First-principles data

- Ca/Hf co-substituted wurtzite Al0.75Sc0.25N with cation-site fractions of 2.08% Ca and 2.08% Hf, stress-free, one Al34Sc12HfCaN48 SQS, homogeneous ferroelectric reversal along the path through the layered-hexagonal nonpolar reference: r2SCAN (remark: not checked against measurements) switching barrier 125.8 meV per formula unit, energy of the reversed state relative to the start, with the dopants left in place 10.0 meV per formula unit, spontaneous polarization (half the charge switched along c) 114.8 μC/cm²
- Mg/Ta co-substituted wurtzite AlN with cation-site fractions of 16.7% Mg and 8.33% Ta, (0001) film, +3% biaxial strain, Al36Mg8Ta4N48 SQS cell, homogeneous polarization switching via the h-BN-like structure: HSE06 on r²SCAN+rVV10 geometries (remark: not checked against measurements) switching barrier 124.4 meV per formula unit
- polar orthorhombic (Pca21) ZrO2 with Ge on 6.25% of the cation sites, (001) film at -1% biaxial strain, one quasi-random Zr30Ge2O64 cell, uniform polarization reversal through the tetragonal structure: LDA (remark: not checked against measurements) switching barrier 23.3 meV per formula unit, energy of the reversed state relative to the start, with the dopants left in place 9.7 meV per formula unit, spontaneous polarization (half the charge switched along c) 51.0 μC/cm²
- Mg/Zr co-substituted wurtzite AlN with cation-site fractions of 4.17% Mg and 4.17% Zr, stress-free, one Al44Mg2Zr2N48 SQS, homogeneous ferroelectric reversal along the path through the layered-hexagonal nonpolar reference: r2SCAN (remark: not checked against measurements) switching barrier 198.3 meV per formula unit, energy of the reversed state relative to the start, with the dopants left in place 2.2 meV per formula unit, spontaneous polarization (half the charge switched along c) 129.9 μC/cm²
- polar orthorhombic ZrO2 (space group 29) with a cation-site Si fraction of 6.25%, (111) film, -1% biaxial strain, Zr30Si2O64 SQS cell, homogeneous polarization switching with polar and spacer layers interchanged: r²SCAN+rVV10 (remark: not checked against measurements; the path passes a structure below both polar states) switching barrier 10.1 meV per formula unit
- w-AlN:Gd with Gd at 33.3% of cation sites, (0001) film, -1% biaxial strain, one Al32Gd16N48 SQS, lowest-barrier unconstrained switching path found, 48 f.u.: r2SCAN (remark: not checked against measurements) switching barrier 20.7 meV per formula unit
- w-ZnO:Mg with Mg at 50% of cation sites, (0001) film, +1% biaxial strain, one Zn24Mg24O48 SQS, lowest-barrier unconstrained switching path found, 48 f.u.: r2SCAN (remark: not checked against measurements) switching barrier 50.3 meV per formula unit
- polar Pca2₁ phase of HfO2 with 6.25 cat.% Er and compensating vacancies on 1.56% of O sites, 0 GPa, one Hf30Er2O63 quasirandom supercell, spatially uniform +P to −P switching, tetragonal pathway: r²SCAN+rVV10 (remark: not checked against measurements; the tetragonal structure is distorted) switching barrier 66.6 meV per formula unit, energy of the reversed state relative to the start, with the dopants left in place 15.8 meV per formula unit, spontaneous polarization (half the charge switched along c) 49.5 μC/cm²